Calculated properties

crystal, space group, system, functional, lattice constant a [Å], lattice constant c [Å], density [g/cm³], mean distance to the nearest neighbour [Å], shortest distance from Al to its first shell of neighbours [Å], longest distance from Al to its first shell of neighbours [Å]
VAl3O6, "R3, No. 146", -2% biaxial strain in the (0001) plane, PBE, 4.795, 13.50, 4.224, 1.870, 1.845, 2.004